| formula | system | theory | magnetic moment within the S's atomic spheres (at 9 fs) [μB] | magnetic moment within the S's atomic spheres (at 19.42 fs) [μB] | magnetic moment within the S's atomic spheres (at 32.62 fs) [μB] | magnetic moment within the S's atomic spheres (at 47.56 fs) [μB] | magnetic moment within the S's atomic spheres (at 71.45 fs) [μB] | magnetic moment within the S's atomic spheres (at 101.17 fs) [μB] |
|---|---|---|---|---|---|---|---|---|
| initially bare Mo(100), then modified (added S: 7.6 per nm²) | recoil ejection of S from the surface, kick along the outward normal to the S atom, which has 5 S-Mo bonds to the surface and is outermost, 0.79 nm² cell at 0 K, one trajectory after a recoil of 5.938 eV | r2SCAN molecular dynamics | 0.00 | 0.00 | 0.00 | 0.75 | 0.87 | 0.94 |